Calculated properties

With LAK on r2SCAN geometries, we obtain for an In atom (bonded to 6 O; 3.95 Å from the defect) at an O vacancy (charge +2; the missing O was bonded to 1 In, 1 Ga and 1 Zn; nearest metals In at 2.1 Å, Zn at 2.2 Å, Ga at 2.4 Å, Zn at 2.9 Å and Zn at 3.0 Å) in amorphous InGaZnO4 (remark: such values missed their lab check, which had only other elements; a learned potential made the glass) a QCC C_Q for In-115 of 309 MHz.
With HSE06 on r2SCAN geometries, we obtain for an In atom (bonded to 5 O; to 6 O without the defect; 3.76 Å from the defect) at an O vacancy (charge 0; the missing O was bonded to 1 In, 1 Ga and 2 Zn; nearest metals Zn at 1.7 Å, In at 1.7 Å, Ga at 2.0 Å, Zn at 2.4 Å and Zn at 3.5 Å) in amorphous In-Ga-Zn oxide (In:Ga:Zn = 2:1:3) (remark: such values missed their lab check, which had only other elements; a learned potential made the glass; it may ionize in a larger cell; includes a lasting rearrangement of the glass) a QCC C_Q for In-115 of 154 MHz.